Task: estimate the r2SCAN+rVV10 result for the band of the twist of CH2 bonded to C and Si (mixed with the rock of CH3 bonded to C; the lower in wavenumber of 2 such; one mode per cell) at the reacting site after the step O-H* + Si(nPr)(OMe)3 → O-Si(nPr)(OMe)2* + MeOH on amorphous SiO2 slab bearing 4.1 OH per square nanometer of surface (cell area 1.5 nm²) (remark: such values missed their lab check in r2SCAN+rVV10; one small patch, and a learned potential made the glass; the product may have lower forms).
Answer: harmonic wavenumber 1014 cm-1

Task: estimate the B2GP-PLYP-D3(BJ)//ωB97X-D3(BJ) result for the gas-phase dissociative ionization e⁻ + WF5(OiPr) → WF4(OiPr)⁺ + F + 2 e⁻ (remark: not checked against measurements).
Answer: 0 K thermochemical limit for the reaction 12.46 eV

Q: What does hybrid DFT (HSE06) give for Hf replacing Ga, plus added H, near the interface of an amorphous HfO2 layer on amorphous InGa3Zn2O8 (in the amorphous InGa3Zn2O8, 2.8 Å away from interface 1) (remark: one site in one model; includes a wider rearrangement of the stack; not checked against measurements)?
A: The E_bind of H (isolated-atom reference, positive = stable against loss of the atom), EF at the amorphous InGa3Zn2O8 VBM is 5.88 eV, the energy required to remove the H atom to a free atom, with the Fermi level at midgap of amorphous InGa3Zn2O8 is 4.45 eV and the binding energy of H relative to a free H atom (positive if bound), Fermi level at the CBM of amorphous InGa3Zn2O8 is 3.02 eV.

Q: What does ωB97M-V//ωB97X-D3(BJ) give for the gas-phase dissociation 4-MeOC6H4NH2⁻ (in loosely held pieces) → C7H8NO⁻ (SMILES COc1ccc([NH])cc1) + H (parent molecule: 4-methoxyaniline) (remark: not checked against measurements; the ion is at best metastable)?
A: The 0 K dissociation energy is 1.80 eV.